mBEEF gives C2SSe5Tl4 (P1) a directional harmonic mean hole mass ⟨1/mh*⟩⁻¹ of 1.101 m0.
PBEsol+DMFT predicts that neutral Vac_V in VCo7 intermetallic (Fm-3m) (32-atom supercell) has a largest lasting magnetic moment of any d shell in the paramagnetic regime of 0.725 Bohr magnetons and a largest instantaneous d-electron local moment of 1.898 Bohr magnetons.
PBEsol predicts that O_N (site 2 of 2) in CN3Nb8 (P-3m1) (site fraction 1/12) has a mean density of states in a window of roughly ±0.4 eV centred on EF of 0.429 states/eV per atom.
r2SCAN predicts that K2SeSnTe (P21/m) has a heat of formation of -0.98 eV per atom.